Simulation summary

[DFT (PBE)] Hf3SiO8 in C2/m, #12, +2% biaxial (010) strain at constant perpendicular cell length: average distance from each atom to its closest neighbor = 1.950 Å, shortest O–neighbor distance in the first coordination shell = 1.840 Å, longest O bond length in the first coordination shell = 2.114 Å
[DFT (PBEsol)] zirconium silicon sulfide in P4/nmm, #129, +1.6% biaxial (110) strain at constant perpendicular cell length: average distance from each atom to its closest neighbor = 2.589 Å, shortest S–neighbor distance in the first coordination shell = 2.641 Å, longest S bond length in the first coordination shell = 2.883 Å
[DFT (PBE)] InGaAl4Sb6 in P3m1, #156, +1.6% biaxial (0001) strain at constant perpendicular cell length: average distance from each atom to its closest neighbor = 2.723 Å, shortest Sb–neighbor distance in the first coordination shell = 2.700 Å, longest Sb bond length in the first coordination shell = 2.877 Å
[DFT (PBE)] BeCd2ZnSe4 in Pm, #6, +1.5% biaxial (100) strain at constant perpendicular cell length: average distance from each atom to its closest neighbor = 2.436 Å, shortest Cd–neighbor distance in the first coordination shell = 2.626 Å, longest Cd bond length in the first coordination shell = 2.671 Å
[DFT (PBE)] InAlPAs in Pmm2, #25, +2.4% biaxial (001) strain at constant perpendicular cell length: average distance from each atom to its closest neighbor = 2.518 Å, shortest P–neighbor distance in the first coordination shell = 2.464 Å, longest P bond length in the first coordination shell = 2.619 Å
[DFT (PBE)] Ti3Ta3Al2C4 in P3m1, #156, +1% biaxial (10-10) strain at constant perpendicular cell length: average distance from each atom to its closest neighbor = 2.276 Å, shortest C–neighbor distance in the first coordination shell = 2.089 Å, longest C bond length in the first coordination shell = 2.234 Å
[DFT (PBE)] manganese phosphorus trisulfide, ultrathin sheet, strained -0.75% along both in-plane axes: average distance from each atom to its closest neighbor = 2.161 Å, thickness t measured between outermost atomic centres = 3.267 Å, shortest S–neighbor distance in the first coordination shell = 2.049 Å, longest S bond length in the first coordination shell = 2.049 Å
[DFT (PBE)] TiSiC2 in P6_3mc, #186, ε = +3% along [0001], all other strain components zero: average distance from each atom to its closest neighbor = 1.962 Å, shortest Ti–neighbor distance in the first coordination shell = 2.020 Å, longest Ti bond length in the first coordination shell = 2.142 Å